Simulation summary

O6 Ru2 Sr1 [P6<sub>3</sub>/mcm, hexagonal] was studied in r²SCAN + SOC, where its orbital moments (spins along c, Ru) equals -0.010 μB and its orbital moments (spins along a, Ru) equals -0.013 μB.